DFT results

[LDA] tetragonal ordered In0.25Al0.75As (No. 115), point defect Al_As^{×} (next to 2 Al and 2 In), 32-atom cell (remark: doubtful): net spin moment of the cell = 0.002 μB